{"compound": "monoclinic CaTeO4 (calcium tellurate)", "space_group": "P2/c", "method": "r2SCAN+D3(BJ)-ATM", "min. optical phonon freq. at Γ (imag. as negative) [cm-1]": 91.41, "ε_∞ (isotropic average)": 3.522, "static refractive index n(0) averaged over directions": 1.877}
{"compound": "tetragonal Ta8Hg", "space_group": "I4/mmm", "method": "PBEsol", "min. optical phonon freq. at Γ (imag. as negative) [cm-1]": 74.62}
{"compound": "β-BaHfP2O8", "system": "-1.5% biaxial strain in the (0001) plane", "method": "r²SCAN", "min. optical phonon freq. at Γ (imag. as negative) [cm-1]": -113.8, "ε_∞ (isotropic average)": 2.854, "static refractive index n(0) averaged over directions": 1.690, "n_e − n_o": 0.018}
{"compound": "cubic NbRu2Ga", "space_group": "Fm-3m", "system": "on the lattice of VRu2Ga", "method": "SevenNet-l3i5 (machine-learned potential)", "min. optical phonon freq. at Γ (imag. as negative) [cm-1]": 182.4}
{"compound": "orthorhombic CoNi2RhAl4", "space_group": "Pmmm", "method": "PBEsol", "min. optical phonon freq. at Γ (imag. as negative) [cm-1]": 135.7, "EPC constant λ": 0.234, "electron mean free path at 300 K [nm]": 14.55}
{"compound": "cubic BaSiF6 (barium hexafluorosilicate)", "space_group": "Fm-3m", "method": "PET-MAD-S 1.6 (machine-learned potential)", "min. optical phonon freq. at Γ (imag. as negative) [cm-1]": -48.50}
{"compound": "tetragonal SrCa3Li2", "space_group": "P4mm", "method": "PET-MAD-S 1.6 (machine-learned potential)", "min. optical phonon freq. at Γ (imag. as negative) [cm-1]": 58.70}
{"compound": "AgCdGaSe3", "space_group": "Cm", "system": "on the lattice of AgCdInSe3", "method": "PBEsol", "min. optical phonon freq. at Γ (imag. as negative) [cm-1]": 38.30}
{"compound": "Mg2Zn2Se3Te", "space_group": "C2", "system": "on the lattice of Cd2Zn2Se3Te", "method": "PBEsol", "min. optical phonon freq. at Γ (imag. as negative) [cm-1]": 66.18}
{"compound": "NbP2", "space_group": "C2/m", "method": "PBEsol", "min. optical phonon freq. at Γ (imag. as negative) [cm-1]": 164.9}
{"compound": "tetragonal In4NPAs2", "space_group": "I-4", "method": "PBEsol", "min. optical phonon freq. at Γ (imag. as negative) [cm-1]": 56.47}
{"compound": "SrIn2I4", "space_group": "C2/m", "method": "rVV10", "min. optical phonon freq. at Γ (imag. as negative) [cm-1]": 25.85}
{"compound": "cubic Mg2Sc6O", "space_group": "Fm-3m", "method": "PBEsol+U", "min. optical phonon freq. at Γ (imag. as negative) [cm-1]": 59.41}
{"compound": "ZrV2Mo3", "space_group": "Cmmm", "method": "PBEsol", "min. optical phonon freq. at Γ (imag. as negative) [cm-1]": 138.9, "EPC constant λ": 0.604, "electron mean free path at 300 K [nm]": 5.192}
{"compound": "P", "space_group": "R-3m", "system": "at 4 GPa", "method": "HSE06+D3", "min. optical phonon freq. at Γ (imag. as negative) [cm-1]": 53.41}
{"compound": "Sr3Ca3Pt3Ag2Au", "space_group": "C2", "system": "-1.2% biaxial strain in the (100) plane", "method": "PBEsol", "min. optical phonon freq. at Γ (imag. as negative) [cm-1]": 48.04}